- non-crystalline In–Ga–Zn oxide with [In]:[Ga]:[Zn] = 3:1:1, Zn atom (bonded to 4 O; 2.98 Å from the defect) at an O vacancy with one H 3.6 Å away (charge -1; as H on metal; the missing O was bonded to 2 In and 1 Zn; the metals nearest to the vacant site are In at 1.6 Å, In at 2.1 Å, In at 2.2 Å, Zn at 2.6 Å and Zn at 3.1 Å): HSE06 on r2SCAN geometries (remark: such values missed their lab check; a learned potential made the glass; it may ionize in a larger cell; metals trap two of the electrons, and in HSE06 such forms are almost never as stable as charge +1) electric quadrupole interaction constant C_Q(⁶⁷Zn) 21.3 MHz